First-principles data

## orthorhombic AcMgGa<sub>2</sub> (Pnma, orthorhombic)
r2SCAN results
average vacancy-set energy: 1.72 eV

## tetragonal Y<sub>4</sub>Al<sub>2</sub>O (I4/mmm, tetragonal)
r2SCAN+rVV10 results
G: 41 GPa
Young's modulus: 103 GPa

## wurtzite-derived ZnSiN<sub>2</sub>
r2SCAN results
E<sub>form</sub> of the lowest-energy stoichiometric antisite pair: 2.95 eV

## Li3LaP2 (P-3m1), gap: G0W0, wavelength: 589, thickness: 500
r2SCAN with independent particles and G0W0's gap, at long wavelengths results
independent-particle refractive index in the long-wavelength limit: 3.11
static birefringence Δn (IPA): 0.015